PBEsol predicts that Pd3AgCuAu3In4 (P3m1) has a V/N of 17 Å³/atom.
PBEsol gives neutral C on the N site in a sheet of CuC₄N₂H₄Cl₂ (26-site supercell, all Δμ = 0 relative to the elemental phases) an energy of formation of 0.9 eV.
LDA predicts that Ge substituting for Si (site 1 of 2) in Pt2Si (P-62m) (16.7% Ge) has an electronic density of states near the Fermi level (within about 0.4 eV) of 0.230 states/eV per atom.
r2SCAN gives L12 NbRu₃ a V/N of 15 Å³/atom.